With r2SCAN molecular dynamics, we obtain for the molybdenum recoil atom in MoS₂ (2H, PKA with 6 S neighbours, 150 atoms, T = 0 K, r2SCAN+rVV10 lattice, direction [-0.32 1 -0.68 -0.47], 16° from the closest bond vector, passing 0.7 Å from the S atom 2.3 Å ahead) a greatest kinetic energy of any other atom (after a recoil of 24.8 eV) of 10.5 eV.